Ti3Nb2Cr3N8 [Pm, #6], +1.2% biaxial strain in the (010) plane | PBEsol | magnetic moment per atom: 0.39 μ_B/atom
FeNiB2 [Amm2, #38] | PBE | magnetic moment per atom: 0.29 μ_B/atom
MgCoCrO4 [Pnma, #62] | PBE+U | magnetic moment per atom: 0.43 μ_B/atom
LaGdCuO4 [I4mm] | HSE06 | magnetic moment per atom: 1.00 μ_B/atom
MnTaO2S2 [Pm], at 8 GPa | r2SCAN | magnetic moment per atom: 0.67 μ_B/atom
Co2CuAg [P3m1, #156] | LAK | magnetic moment per atom: 0.93 μ_B/atom
PdCo2RuGe2 [P-6m2, #187] | BLYP | magnetic moment per atom: 0.32 μ_B/atom
FeCoB [Amm2, #38], +3% uniaxial strain along [100], other dimensions held | PBE | magnetic moment per atom: 1.03 μ_B/atom